[r²SCAN] Al48HfGe11O96 (space group C2/m, #12): magnetic moment per atom = 0.00 μB per atom
[r²SCAN] InGa2N3 (space group Cmc21, #36): formation energy of the most stable exchange antisite pair = 0.51 eV
[r²SCAN] PbCuO2 (space group Imma, #74): heat of formation = -0.97 eV/atom
[r²SCANh] MgBe2Te3 (space group Cmc21, #36): calculated direct band gap = 3.51 eV, calculated Eg (with SOC) = 3.06 eV, ρ_calc = 4.56 g cm⁻³, formation energy ΔEcp relative to the most competing phases = 35 meV/atom